formula  method  VBM-referenced energy of the first level [eV]  trap depth Ec − Et of the last level [eV]  log10 of the dark current density [A/cm²]
tellurium–gallium defect in 4-micron-thick silicon with a doping level of 1e15/cm³  VASP (PBE, one k-point)  0.836  0.318  -19.6